Computed values

Compound; Space group; Case; Method; Remark; Result
interstitially incorporated Ge in amorphous La2O3; -; charge +2, Fermi level at mid-gap, mean over cells' lowest sites; r²SCAN+rVV10 on r²SCAN geometries; "not checked against measurements; a learned potential made the glass; the glass settled further in some cells"; "heat of solution relative to bulk Ge -0.92 eV; solution energy relative to an isolated Ge atom -4.98 eV"
TaN; P-62m; Fe interstitial (Fe_i); r²SCAN; "not checked against measurements; may not be converged with the cell's size"; dissolution energy of Fe, referenced to bulk Fe 6.72 eV
Ti3SiC2; P63/mmc; Ta at the Ti position (Ta_Ti), the lowest of the inequivalent sites; optB86b-vdW on r²SCAN geometries; not checked against measurements; dissolution energy of Ta with elemental bulk Ta and Ti as reference states 0.13 eV
RuSi; Pm-3m; Mn on Si's site; RPBE on r²SCAN geometries; "not checked against measurements; may not be converged with the cell's size"; dissolution energy of Mn with elemental bulk Mn and Si as reference states 0.40 eV
interstitially incorporated Au in amorphous NbN; -; relaxed from the largest voids, mean over sites; RPBE on r²SCAN geometries; "not checked against measurements; a learned potential made the glass; the glass settled further at some sites"; heat of solution relative to bulk Au 1.61 eV
interstitially incorporated V in amorphous Si3N4; -; charge +2, Fermi level at mid-gap, mean over cells' lowest sites; r²SCAN+rVV10 on r²SCAN geometries; "not checked against measurements; a learned potential made the glass; the guest binds to a flaw of the glass in some cells"; "heat of solution relative to bulk V 0.79 eV; solution energy relative to an isolated V atom -4.13 eV"
NiSi; Pnma; Br trapped at a vacancy of Si, Br next to 6 Ni and 2 Si, including the vacancy's formation, Br taken from Br2 gas, removed Si referred to the pure element; PBEsol on rescaled r²SCAN geometries; not checked against measurements; "energy of solution ΔE_sol (ZPE not included) 3.07 eV; E_sol incl. r2SCAN ZPE 3.10 eV"
NbAl3; I4/mmm; S trapped at a vacancy of Nb, S next to 8 Al, including the vacancy's formation, S taken from H2S with release of H2, removed Nb referred to the pure element; r²SCAN+rVV10 on rescaled r²SCAN geometries; not checked against measurements; "energy of solution ΔE_sol (ZPE not included) 2.50 eV; E_sol incl. r2SCAN ZPE 2.42 eV"